Simulation summary

* monoclinic Si₃O₆I (space group C2/m), non-spin-polarized: r2SCAN+rVV10 V/N 19.7 Å3/atom
* triclinic HgTi₂O₅ (space group P1̄): r2SCANh V/N 19.2 Å3/atom